Computed values

[r²SCAN] CrLa₂CaO₆ [R3̄]: volume = 13.1 Å3/atom
[LDA] TaLiF₆ [Fm3̄m]: volume = 14.0 Å3/atom